Simulation summary

According to DFT-HSE06, Ag2PbAuCl6 [P-1, No. 2] has a theoretical band-gap energy of 1.53 eV.

According to DFT-r2SCAN, NiTeS2 [R-3m, No. 166] has a V_zz(S) of 6.05 ×10²¹ V/m², an asymmetry parameter η of the S EFG tensor of 0.14, a magnitude of the S quadrupole coupling constant of 10.1 MHz and a highest ν_NQR(S) of 5.09 MHz.